First-principles data

Calculations on the dissociative attachment process e + RuF2Cl → F + RuFCl⁻ in the gas phase with ωB97M-V//ωB97X-D3(BJ) (remark: not checked against measurements) yield a thermodynamic energy threshold E_thr at 0 K of 0.99 eV.

With LDA on rescaled PBEsol geometries, we obtain for the surface step with line direction [011] on the (100) plane of NTi (space group Fm-3m) (unreconstructed monolayer-high step on vicinal (3 -1 1) with 4.5 Å wide terraces, second most favorable edge termination in PBEsol at the midpoint of the chemical potential range, 3-fold Ti as its least coordinated atom, N-deficient by 0.5 atoms per step repeat compared with bulk plus terraces) (remark: such dipoles came out smaller than the few measured ones) a step-induced dipole moment μ per edge repeat (μ > 0 lowers the work function) of -0.113 D.

Calculations on Al-terminated C2/m CuAl(001) with one adsorbed Cl atom per cell (cut with its top layer 0.22 Å above the next (Al) layer, termination variant 1, 146 Å² surface cell, cell with β = 125°) with r2SCAN meta-GGA (remark: not checked against measurements; the bare face reconstructs in this cell) yield a share of surface-reflected electrons that conserve k∥ of 0.60 and a proportion of electrons scattered into another band on reflection of 0.47.

With LAK with a full core hole on r2SCAN geometries, we obtain for an O atom (neighbours Zn at 1.92 Å (which has 4 O), Zn at 1.94 Å (4 O), Zn at 1.96 Å (4 O), In at 2.17 Å (6 O); 2.98 Å from the defect) at an O vacancy (charge 0; the missing O was bonded to 2 In and 2 Zn; nearest metals In at 1.7 Å, Zn at 2.1 Å, In at 2.2 Å, Zn at 2.6 Å and Ga at 3.2 Å) in a-In–Ga–Zn–O with cation ratio In:Ga:Zn = 3:1:1 (remark: such values missed their lab check; a learned potential made the glass) an O K-edge XAS onset shift vs. the same atom in the defect-free structure of -0.12 eV and a defect-induced shift of the same atom's O K-edge absorption centroid of 0.06 eV.

With B3LYP-D4/C-PCM, we obtain for OH⁻-induced splitting of Si(GeH3)2(OH)-GeH3 (SiGe model cluster) at its Si–Ge bond under aqueous conditions (1 M etchant, 3 more waters treated explicitly, associative channel) (remark: this method missed its lab check; ωB97M-V's barriers for Ge and SiGe are far above those from measured etch rates) a G(top) − G(bottom) at 25 °C for the two points that set the ωB97M-V barrier of 70.8 kJ mol⁻¹.

With r2SCAN+SOC + Boltzmann transport with a constant relaxation time, we obtain for AlPt2 (space group Pmma) (r2SCAN-relaxed structure, b < c < a) (remark: the same calculation in r2SCAN missed its lab check on Hall coefficients for a constant mean free path; the mean Hall coefficient's sign depends on the scattering that is assumed) an initial slope dρ_H/dB of the ordinary Hall resistivity for B ∥ a at 295 K (negative if electron-like) of -4.53 ×10⁻¹⁰ m³/C, a weak-field ordinary Hall coefficient at 295 K with the magnetic field along the b axis of -10.9 ×10⁻¹⁰ m³/C, a normal Hall coefficient at 295 K in a weak magnetic field parallel to c (negative for n-type conduction) of 9.12 ×10⁻¹⁰ m³/C and an orientationally averaged weak-field ordinary Hall coefficient at 295 K of -2.10 ×10⁻¹⁰ m³/C.

Calculations on the gas-phase reaction CoCp(CO) + SiF(OH)(OSiH3)2 → CoH(OSiF(OSiH3)2)Cp(CO) (second reactant: a molecular model of a silanol beside a fluoride; surface modeled: silica) with r2SCAN-D4//ωB97X-D3(BJ) (remark: not checked against measurements) yield an enthalpy barrier at 298 K with respect to the free reactants on the singlet potential energy surface of 28.4 kJ mol⁻¹.

Calculations on Na_Si in GeSi3 (space group P-4m2) (ordered alloy, 2g site coordinated by 2 Si and 2 Ge, mean distance 2.38 Å) with G₀W₀@r2SCAN + r2SCAN relaxation energies (remark: a charge may not be stable; a doubtful quasiparticle; not converged with the cell's size; not checked against measurements) yield a (0/2−) charge transition level above the VBM of 1.00 eV.

With r2SCAN meta-GGA, we obtain for CrB-type BNb (remark: not checked against measurements) a ballistic conductance per unit area across the (111) plane of 0.506 ×10¹⁵ S/m² and a ⟨G/A⟩ in the ballistic limit, averaged over all plane normals of 0.524 ×10¹⁵ S/m².

With LAK + Boltzmann transport with a constant mean free path, we obtain for BaSb2 (space group P2_1/m) (relaxed using the r2SCAN functional, b the shortest axis and c the longest) (remark: the same calculation in r2SCAN missed its lab check; without dispersion, so weakly bound layers or chains may lie too far apart; its Fermi surface is small, so slight doping could change this greatly) an orientationally averaged weak-field ordinary Hall coefficient at 295 K of -497 ×10⁻¹⁰ m³/C.

With r2SCAN meta-GGA, we obtain for an interstitial O2 molecule in amorphous In-Ga-Zn oxide (In:Ga:Zn = 5:1:3) (at a site beside a void where it rests at charge 0 as a triplet O2 molecule, with O bonded to no metal, and O bonded to no metal) (remark: a learned potential made the glass; not checked against measurements, and a related check on crystals missed; one site in one model; includes a lasting rearrangement of the glass) an effective correlation energy U_eff of 0.30 eV.

With r2SCAN meta-GGA, we obtain for the Si adatom on Si-terminated fluorite CoSi2(311) (lowest-energy termination, no surface reconstruction) (remark: not checked against measurements; this ideal face wouldn't be stable in equilibrium) an effective formation energy (stoichiometric bulk reference, 300 °C) of -0.47 eV.

Calculations on Mo on Hf's site in HfSiO4 (space group I41/amd) with HSE06 hybrid DFT (remark: a further charge may be stable; the carriers may be the host's own; a charge may not be stable) yield a lowest stable defect charge state of -4 e.

With r2SCAN+rVV10, we obtain for a surface O atom (bonded to H and Si, and to Mo of the adsorbate; 0.1 Å below the adsorbate-free surface's top heavy atom) beside intact adsorbed MoO2Cl2 on Si0.5Ge0.5(100) with Si–OH and Ge–H on every dimer, alternating sides along the dimer row (adsorbed at an areal density of 0.82/nm²) (remark: one random arrangement of the alloy; at best metastable, as a reacted form is lower) a length of the O–H bond of 0.97 Å, a length of the O–Si bond of 1.72 Å and an O–Mo(ads) bond length of 2.35 Å.

Calculations on gaseous ReMe4 (name: tetramethylrhenium) with binary-encounter-Bethe (BEB) theory on Hartree-Fock orbitals with an ωB97M-V threshold (remark: not checked against measurements; Hartree-Fock's electronic state may differ from DFT's) yield a maximum total electron ionization cross section σ_max of 18.2 Å² and an electron energy at which the ionization cross section peaks of 71 eV.

Calculations on SiMeCl3 adsorbed on hydroxylated monoclinic ZrO2(-111), with 4.5 bridging OH per nm² (coverage 0.75 per nm², intact) with ωB97M-V//r2SCAN+rVV10 (remark: not checked against measurements; partly dissociated, with a bond stretched by over 18%; at best metastable, as a reacted form is lower in r2SCAN+rVV10; a bond of the surface opens) yield an E_slab+ads − E_slab − E_ads,free of -1.97 eV.

Calculations on the aqueous cleavage of the Si-N bond of Si(NH2)2-NH in the ring Si(NH2)2NH(SiH2NH)2 (a cluster model of silicon nitride) by HF with H3O⁺ (3 further explicit waters, etchant at 1 mol/L, its parts already together, an alternative to the lowest path found, associative path) with PBE0-D3(BJ)/SMD//B3LYP-D4 (remark: this method missed its lab check; ωB97M-V's Si-N barriers are far below those from measured etch rates) yield an overall free-energy barrier ΔG‡ (25 °C, largest climb from the reactants or any earlier minimum) of 32.0 kJ mol⁻¹.

Calculations on the gas-phase reaction HfCp2Cl2 + Si(OH)3(Si(OH)3) → Hf(Si(OH)3)Cp2Cl + SiCl(OH)3 (second reactant: a molecular model of an oxygen vacancy, which is an Si-Si bond; surface modeled: silica) with ωB97X-D3(BJ) yield a S(products) − S(reactants) at 298 K and 1 bar of 1.6 J/(mol K) and a change in zero-point energy on reaction of -1.7 kJ mol⁻¹.

With rev-vdW-DF2, we obtain for CHCHCHCHCCHO adsorbed on Ir(211) a Bader charge on the adsorbate (net) of -0.63 e, an adsorbate-induced work function change, one adsorbate per 1.09 nm² of -0.88 eV and a maximum harmonic vibrational wavenumber of the adsorbate of 3064 cm⁻¹.

Calculations on the gas-phase dissociation NBr2⁺ → NBr⁺ + Br with ωB97M-V//ωB97X-D3(BJ) (remark: not checked against measurements) yield a dissociation energy (T = 0 K) of 2.37 eV.

Calculations on a Ga atom (bonded to 5 O; 3.62 Å from the defect) at an O vacancy (charge +2; the missing O was bonded to 1 In and 2 Ga; nearest metals Ga at 1.9 Å, In at 2.5 Å, Ga at 2.7 Å, In at 3.4 Å and Ga at 3.5 Å) in amorphous In-Ga-O with In:Ga = 1:1 with r2SCAN meta-GGA (remark: such values missed their lab check; a learned potential made the glass; includes a lasting rearrangement of the glass; the sign means little, as η is near 1) yield a C_Q(⁷¹Ga) of -12.4 MHz and a quadrupolar asymmetry parameter ηQ of 0.96.

Calculations on Si_Hf in monoclinic HfO2 (space group P2_1/c) with DD-RSH-CAM (remark: a further charge may be stable) yield a lowest stable defect charge state of -2 e.

Calculations on the gas-phase reaction SnCl3(OMe) → SnHCl3 + HCHO with CCSD(T)//PBE0-D3(BJ) (remark: not checked against measurements) yield a single-step barrier height in enthalpy at 298 K of 234.3 kJ mol⁻¹.

With r2SCAN+rVV10 on rescaled r2SCAN geometries, we obtain for the Cl–vacancy complex in Rh (space group Fm-3m) (equilibrium vacancies, 1 bar Cl2, compound formation excluded) (remark: not checked against measurements) a base-10 logarithm of the solid solubility of chlorine at 100 °C in atoms per matrix atom of -38.9, a base-10 logarithm of the solid solubility of chlorine at 400 °C in atoms per matrix atom of -22.8 and a base-10 logarithm of the solid solubility of chlorine at 800 °C in atoms per matrix atom of -15.3.

Calculations on an ordered monolayer of the alcohol C4H10O (R-OH → RO* + ½ H2, R = butyl) on clean Co(0001) with BEEF-vdW on rev-vdW-DF2 geometries (remark: not checked against measurements; a small difference, which magnifies errors) yield an incremental reaction energy per added molecule (3.81 → 4.76 nm⁻², negative if exothermic) of 0.0 eV and an incremental reaction energy per added molecule (4.76 → 5.44 nm⁻², negative if exothermic) of -0.1 eV.

With HSE06 hybrid DFT, we obtain for w-GaN:Dy with Dy at 16.7% of cation sites (fully relaxed, single Ga40Dy8N48 SQS) (remark: not checked against measurements) a lattice constant a of 3.294 Å and a c-axis length of 5.259 Å.

Calculations on the Σ35 (513)[11-2] symmetric tilt grain boundary in fcc Al with r2SCAN meta-GGA yield a radius of the largest interstitial hole, to the nearest nucleus of 2.17 Å.

With r2SCAN meta-GGA, we obtain for an extra W atom in amorphous Ta75Si25 (relaxed from the largest voids, mean over sites) (remark: not checked against measurements; a learned potential made the glass) an incorporation energy with respect to bulk W of 1.50 eV.

With r2SCAN+rVV10, we obtain for In on the Hf sublattice at the 180° domain boundary on (010) in polar orthorhombic Hf0.5Zr0.5O2 (Pca2_1, No. 29) (Pbca-like DW, reversed tetragonal mode, in-register polar layers, c-layered cations, q = -1, defect at nonpolar parent position (0, 0, 0), ADW = 53 Å² per defect) (remark: not checked against measurements; uncorrected for its images' field, which can attract the wall) a domain-wall binding energy of the defect (positive = bound) of 0.030 eV and an absolute energy difference between the two domains of 0.000 eV.

With r2SCAN+rVV10, we obtain for a free-standing wurtzite (P6_3mc) GaN(0001) slab with 6 cation layers (adsorbate-free) (remark: not checked against measurements) a cation Bader charge averaged over cation layer 1 (layer 1 at the positive polar face) of 1.27 e, a cation Bader charge averaged over cation layer 2 (layer 1 at the positive polar face) of 1.61 e, a cation Bader charge averaged over cation layer 3 (layer 1 at the positive polar face) of 1.62 e, a cation Bader charge averaged over cation layer 4 (layer 1 at the positive polar face) of 1.63 e, a cation Bader charge averaged over cation layer 5 (layer 1 at the positive polar face) of 1.64 e and a cation Bader charge averaged over cation layer 6 (layer 1 at the positive polar face) of 1.66 e.

With HSE06 on r2SCAN geometries, we obtain for an O atom (neighbours Zn at 1.82 Å (which has 3 O), Zn at 1.91 Å (4 O), In at 2.06 Å (5 O); 3.4 Å from the defect) at an O vacancy (charge +1; the missing O was bonded to 1 In and 3 Zn; nearest metals Zn at 1.9 Å, In at 1.9 Å, Zn at 2.3 Å, Zn at 2.5 Å and Zn at 3.5 Å) in a-In–Ga–Zn–O with cation ratio In:Ga:Zn = 1:1:2 (remark: not checked against measurements; a learned potential made the glass; this form is never the stable one in HSE06) a contact hyperfine parameter for O-17 of -34.2 MHz, a principal value of A(¹⁷O) with the smallest magnitude of -19.3 MHz, a ¹⁷O hyperfine coupling Ayy (intermediate-magnitude principal value) of -19.7 MHz and a ¹⁷O HFC tensor principal value of greatest magnitude of -63.6 MHz.

Calculations on an extra Cu atom in amorphous SiOₓ with x = 1.75 (q = +1, midgap Fermi level, mean over the most stable site in each supercell) with DD-PBE0 on r2SCAN geometries (remark: not checked against measurements; the glass is a bond-switching model) yield a solution energy relative to a free copper atom of -0.93 eV.